DFT results

Within MACE-MPA-0+D3(BJ) (machine-learned potential), Ba₂CaPbTi₄O₁₂ (Fmm2, no. 42) is found to have a volume of 12.6 Å³ per atom.
Mn₃IrRhSe₈ (Cm, no. 8) was studied in PBEsol (remark: not the ground state), where its volume equals 20.8 Å³ per atom.
Ta₄TiC₅ (Immm, no. 71) was studied in MACE-MPA-0 (machine-learned potential), where its volume equals 11.0 Å³ per atom.
Within PBEsol, CoMoAs₂ (P6₃/mmc, no. 194) is found to have a volume of 14.5 Å³ per atom.